DFT results

Formula	Symmetry	Theory	Interband ε2 (3 eV)	Interband ε2 (5 eV)
PtIrRh₂	P4/mmm	r2SCAN meta-GGA	15	4.1